DFT results

| Crystal | Symmetry | System | Functional | Ionisation energy [eV] |
|---|---|---|---|---|
| GdAlO3 | Pnma | (101) surface | DFT-r2SCAN | 6.3 |